Calculated properties

Compound; Space group; Functional; Rms displacement along one axis at 298 K (Li) [Å]; Rms displacement along one axis at 298 K (Be) [Å]; Rms displacement along one axis at 298 K (B) [Å]; Rms displacement along one axis at 298 K (O) [Å]
LiBeBO3; P-1; r2SCAN; 0.103; 0.080; 0.071; 0.082